| Crystal | Space group | Case | Theory | Remark | Heat of solution at saturation [eV] | Change of volume [Å³ per solute atom] |
|---|---|---|---|---|---|---|
| Zr6Co16Si7 | Fm-3m | isolated Mo impurity | DFT-r2SCAN | it replaces Zr | 0.25 | -5.7 |